{"compound": "Sc6RhAs2", "space_group": "P-62m", "system": "(10-10) surface, 19.0 Å film", "method": "optB86b-vdW", "remark": "doubtful: it includes the strain energy of another functional's geometry", "specific surface energy [J m-2]": 1.13}